Simulation summary

1. gaseous BF3(PH3): PBE0-D3(BJ) dipole moment 2.04 D, HOMO energy, E_HOMO -8.45 eV, calculated frontier orbital energy gap 8.03 eV, ZPE 99.0 kJ/mol, standard absolute molar entropy, 298 K 357 J/(mol K), harmonic frequency of the strongest IR band 1445 cm^-1
2. a-Al2O3 with a surface OH coverage of 7.2 per nm², reaction O-H* + HfCl4 → O-HfCl3* + HCl at a full inhibitor layer of ethanol (bound by EtOH + OH* → C2H5O* + H2O; 5.4 per nm²), 1.11 nm² periodic slab model: r2SCAN+rVV10 (remark: not checked against measurements; one patch of a glass that a learned potential made; the slab has a lower form) ETS relative to the separated reactants 0.03 eV, barrier height measured from the adsorbed state 1.00 eV, ΔETS = ETS(with inhibitor) − ETS(without inhibitor), best site on each surface 1.72 eV, reaction energy to the adsorbed products, relative to the separated reactants -0.02 eV, overall reaction energy, separated reactants to separated products -0.03 eV
3. oxidation of the Ge-H bond in the SiGe cluster model GeH(SiH3)(OH)-H by aqueous peracetic acid, oxidation by a one-step mechanism, 1 mol dm⁻³ etchant, 3 explicit water molecules added: LC-ωPBE-D3(BJ)/SMD//B3LYP-D4 (remark: this method missed its lab check; B3LYP-D4 and ωB97M-V disagree, so the saddle may be misplaced; ωB97M-V's barriers for Ge and SiGe are far above those from measured etch rates) Gibbs free energy barrier at 25 °C (largest rise from the reactants or any preceding minimum) 144.2 kJ/mol, log10 of the per-bond transition state theory rate in s⁻¹ at 25 °C in 1 M etchant -12.5
4. 8-layer MoSe2 with AbA BcB CaC AbA BcB CaC AbA BcB stacking, atomic planes listed from the bottom, A/B/C for anions and a/b/c for cations: optB86b-vdW (remark: not checked against measurements) vdW gap d_vdW between layers 7 and 8 from the bottom (atomic plane to atomic plane) 3.167 Å
5. Ir_6 on single-layer MoTe2, unreacted with the surface: r2SCAN+rVV10 (remark: this method missed its lab check; rests on an intact structure that is metastable against reacting with the surface; the flat form isn't level) energy of the heaped or upright form less the flat-lying form -1.14 eV
6. CHOH* dissociation to COH* + H* at the (211) surface of iridium: rev-vdW-DF2 (remark: not checked against measurements) ΔE of reaction with adsorbates at infinite separation -0.55 eV
7. H_i near the a-Al2O3/a-InGaZnO4 interface, distance to interface 1 = 2.1 Å, in a-InGaZnO4, CN(O) = 1 at q = +1, CN(Zn) = 1 at q = -1: DFT-HSE06 (remark: one site in one model) net spin polarization N↑ − N↓ in charge state -1 0.00 μB, H–Zn bond length, the shortest bond of the H atom, in charge state -1 1.661 Å, q_IAO(H), charge state -1 -0.38 e
8. [MnF4]2− in water, tetrahedral, sextet: ωB97M-V/SMD//B3LYP-D4 with no outer waters orbital energy of the HOMO -8.671 eV, LUMO energy (may be a diffuse state) 0.941 eV, solvation free energy (continuum model) -866.1 kJ/mol, dipole moment about the center of mass 0.03 D
9. isolated neutral Cu–La atom pair, lowest-energy state found, with respect to the isolated atoms: scalar-relativistic r2SCAN (remark: not checked against measurements) pair interaction energy at an interatomic distance of 0.3 Å 9718.1 eV, pair interaction energy at an interatomic distance of 0.35 Å 6536.9 eV, pair interaction energy at an interatomic distance of 0.4 Å 4560.5 eV, pair interaction energy at an interatomic distance of 0.45 Å 3192.2 eV, pair interaction energy at an interatomic distance of 0.5 Å 2282.4 eV, pair interaction energy at an interatomic distance of 0.6 Å 1256.4 eV
10. aqueous conversion of [FeF(H2O)5]⁺ (octahedral, quintet) to [FeF(H2O)4]⁺ (trigonal bipyramidal, quintet), reaction balanced with liquid water: r2SCAN-D4/SMD//B3LYP-D4 with no outer waters (remark: not checked against measurements) standard Gibbs energy change (ΔG°, 25 °C) 11.6 kJ/mol
11. polar orthorhombic (Pca21) Hf0.5Zr0.5O2 with Nb on 12.5% of the cation sites and N on 6.25% of the anion sites, stress-free, one quasi-random Hf14Zr14Nb4O60N4 cell, uniform polarization reversal with oxygen crossing the cation planes, through Pbcm: DFT-r2SCAN (remark: not checked against measurements) polarization reversal barrier 140.1 meV per formula unit, end-point energy difference of the switching path (final minus initial) at fixed dopant arrangement 8.2 meV per formula unit, ½ΔP on switching, c-axis component 68.2 μC cm⁻²
12. the reaction 3 Ir(CH2CHCH2)(CO)3(g) + 5/3 Si3H8(g) → Ir3Si5(s) + 3 CH3CHCH2(g) + 9 CO(g) + 31/6 H2(g): optB88-vdW//rev-vdW-DF2 (remark: this method missed its lab check, putting depositions too far uphill) reaction energy (electronic) -1.56 eV, free energy of reaction, ΔGr, at 200 °C and a partial pressure of 1 bar for each gas -9.45 eV, free energy of reaction, ΔGr, at 300 °C and a partial pressure of 1 bar for each gas -10.98 eV, free energy of reaction, ΔGr, at 400 °C and a partial pressure of 1 bar for each gas -12.49 eV
13. gas-phase reaction InCl3(AsH3) → InCl3 + AsH3: a collision-limit estimate on PBE0-D3(BJ) (remark: not checked against measurements) upper bound on log10(k∞/s⁻¹) at 200 °C 10.3, upper bound on log10(k∞/s⁻¹) at 300 °C 11.5, upper bound on log10(k∞/s⁻¹) at 400 °C 12.3
14. the gas-phase reaction Cu(dmap)2 + H2 → CuH(dmap) + Hdmap, dmap: 1-dimethylamino-2-propoxo: ωB97M(2)//PBE0-D3(BJ) (remark: not checked against measurements) reaction enthalpy at 298 K 130.3 kJ/mol
15. F_O substitution in the TiN(111)/amorphous HfO2/TiN(111) sandwich containing 5.2 extra O per nm², 1.9 Å from the outermost atomic plane of the electrode at interface 1, coordinated by 1 Hf and 3 Ti, 8.6×10¹³ cm⁻²: DFT-r2SCAN (remark: one site in one model; the defect moves or rebonds away from this site; includes a wider rearrangement of the stack; another form of the defect shifts it differently; only its sign was checked against measurements) electron barrier shift (positive for an increase in effective work function) 0.45 eV
16. an isolated pair of neutral He and In atoms, lowest electronic state found: scalar-relativistic r2SCAN highest occupied molecular orbital energy at a separation of 0.3 Å -5.29 eV, highest occupied molecular orbital energy at a separation of 0.35 Å -5.24 eV, highest occupied molecular orbital energy at a separation of 0.4 Å -5.24 eV, highest occupied molecular orbital energy at a separation of 0.45 Å -5.23 eV, highest occupied molecular orbital energy at a separation of 0.5 Å -5.21 eV, highest occupied molecular orbital energy at a separation of 0.6 Å -5.10 eV
17. reaction Si(GeH3)(OH)2-GeH3 + HF + CH3COOH (aq, Si-Ge cleavage, SiGe cluster model), microsolvated by 3 additional H2O, c(preassociated etchant) = 1 mol/L, associative path: LC-ωPBE-D3(BJ)/SMD//B3LYP-D4 (remark: this method missed its lab check) relative Gibbs energy of the pre-reactive complex (25 °C, separated reactants as zero) 18.7 kJ/mol, first transition-state free energy with respect to infinitely separated reactants (silicon–fluorine bond formation and hydrogen transfer, 25 °C) 50.6 kJ/mol, relative free energy ΔG of the adduct IM1 at 25 °C (separated reactants taken as zero) 44.6 kJ/mol, Gibbs free energy change ΔG on going from the separated reactants to the second TS (Si–Ge scission) at 25 °C 71.2 kJ/mol, free energy of intermediate 2, with the bond cleaved and a new group on the centre, relative to the isolated reactants at 25 °C 56.7 kJ/mol, Gibbs energy ΔG of transition state 3 (involving 2 hydrogen transfers) at 25 °C referenced to the reactants at infinite separation 52.5 kJ/mol
18. rupture of the Si–N linkage of Si(NHSiH3)(NH2)2–NH2 (a molecular model of silicon nitride) by HF and H3O⁺ acting together in water, microsolvated by 3 additional H2O, c(preassociated etchant) = 1 mol/L, associative path: r2SCAN-D4/SMD//B3LYP-D4 (remark: this method missed its lab check; in ωB97M-V/SMD it lies below a neighboring minimum, so is no barrier from that side) ΔG(separated reactants → TS2) at 25 °C with 2 H transfers in TS2 -64.6 kJ/mol
19. a-SiO2 with a surface OH coverage of 4.1 per nm², reaction O-H* + Ru(EtCp)(dmpd) → O-Ru(EtCp)* + Hdmpd (Ru(EtCp)(dmpd) = (2,4-dimethylpentadienyl)(ethylcyclopentadienyl)ruthenium) at a full inhibitor layer of bis(dimethylamino)dimethylsilane (bound by SiMe2(NMe2)2 + H* → SiC4H12N* + C2H7N; 2.1 per nm²), less one molecule per cell,, in-plane cell area 1.45 nm², pressure of the gas 10 Pa: transition-state theory on optB88-vdW//r2SCAN+rVV10 (remark: not checked against measurements; from a constrained structure, not a true saddle; one patch of a glass that a learned potential made; the reference layer relaxed to a lower form; the slab has a lower form; with estimated vibrations) base-10 logarithm of the per-site net rate in s⁻¹ at 150 °C, assuming no competing reactions -4.8, base-10 logarithm of the per-site net rate in s⁻¹ at 250 °C, assuming no competing reactions -2.9, base-10 logarithm of the per-site net rate in s⁻¹ at 350 °C, assuming no competing reactions -1.8
20. free-standing HfO2 slab (parent phase: polar orthorhombic Pca21, orientation: (101), cation layers: 8), in-plane lattice biaxially strained by -3%, c is the polar axis, negative face decorated with H⁺ and positive face with OH⁻, each at 1 per 34 Å²: PBEsol on r2SCAN+rVV10 geometries (remark: not checked against measurements; sensitive to the arrangement of H) vacuum level difference between the polar faces (positive minus negative) 0.07 eV
21. amorphous Si3N4 with 4.3 NH2 and 4.3 NH per nm², bis(ethylcyclopentadienyl)ruthenium adsorbed on a full inhibitor layer of CF3COOH (bound by CF3COOH + NH2* → C2O2F3* + NH3; 3.4 per nm²), 1.16 nm² cell, gas at 10 Pa: transition-state theory on HSE06-D3(BJ)//r2SCAN+rVV10 (remark: not checked against measurements; one patch of a glass that a learned potential made; the slab has a lower form; with estimated vibrations) log10 of the equilibrium site occupancy (fraction of sites) by the intact molecule at 250 °C, neglecting reactions -9.6
22. amorphous Al2O3 film between (110)-oriented tungsten electrodes, Al atom (bonded to 5 O at 1.79 to 1.99 Å; 3.9 Å into the amorphous Al2O3 from the electrode's outer plane) in a stack: LAK ΔSCF on r2SCAN geometries (remark: atoms' shifts narrowly missed their lab check; one small model of the interface; the stack has a lower, rebuilt form; the oxide's binding energies are probably too high) EB(Al 2p) relative to EF, calibrated to one measured peak 75.19 eV
23. monoclinic (P21/c) ZrO2 with Gd on 3.12% of cation sites and F on 1.56% of anion sites, 0 GPa, Zr31GdO63F quasirandom supercell, single configuration: DFT-PBEsol (remark: not checked against measurements) ε∞ (mean) 5.24
24. gaseous SiBr(NMe2)3, name: bromotris(dimethylamino)silane: ωB97X-D3(BJ) silicon–bromine distance 2.266 Å, Si–N distance (center to ligand) 1.701 Å, narrowest Br–Si–N angle 106 deg, maximum Br–Si–N valence angle 107 deg, N-Si-N bond angle (min.) 110 deg, largest nitrogen–silicon–nitrogen bond angle 113 deg